## Rb3K2OsO6 (C2/m)
r2SCAN results
saturation magnetic polarisation Js: 0.055 T

## FeNi2Pt (I4/mmm)
r2SCAN results
saturation magnetic polarisation Js: 1.21 T
spin polarization at the Fermi level: -66 %

## BaPuF6 (Fm-3m)
r2SCAN results
saturation magnetic polarisation Js: 0.22 T

## Ca2Rh3As4 (Fmmm)
r2SCAN results
saturation magnetic polarisation Js: 0.042 T
spin polarization at the Fermi level: 39 %

## Ba8AgGe2 (C2/m)
r2SCAN results
saturation magnetic polarisation Js: 0.036 T
spin polarization at the Fermi level: -9 %

## MgVRhIr (F-43m)
r2SCAN results
saturation magnetic polarisation Js: 0.21 T
spin polarization at the Fermi level: 98 %

## MnV4Se8 (F-43m)
r2SCAN results
saturation magnetic polarisation Js: 0.46 T

## Sr6Mn3FeO14 (Amm2)
r²SCAN+U results
saturation magnetic polarisation Js: 0.28 T
spin polarization at the Fermi level: 100 %

## MgZr2Ni9 (P4/mmm)
r2SCAN results
saturation magnetic polarisation Js: 0.093 T
spin polarization at the Fermi level: -67 %

## AgOs2F12 (P-1)
r²SCAN+rVV10 results
saturation magnetic polarisation Js: 0.28 T
spin polarization at the Fermi level: 100 %

## La5GaBi2 (Pbam)
r²SCAN+rVV10 results
saturation magnetic polarisation Js: 0.13 T
spin polarization at the Fermi level: 4 %

## Rb2CoCl4 (Pnma)
r²SCAN+U+rVV10 results
saturation magnetic polarisation Js: 0.085 T